DFT results

Mg₂Sb (No. 139) by PBEsol => volume 23.2 Å³ per atom
BaC2 (P6/mmm) by LDA => formation energy 1.24 eV per atom [expt.: BaC2 (I4/mmm): formation enthalpy = -17.7 kcal/mol (298 K)]
LiBaAs (P-6m2), -1.2% biaxial strain in the (0001) plane by SevenNet-l3i5 (machine-learned potential) => energy relative to the unstrained cell 2.007 meV/atom, mean in-plane stress, positive in tension -0.989 GPa
LiNiO₆Br (No. 149) by SevenNet-l3i5 (machine-learned potential) => volume 10.8 Å³ per atom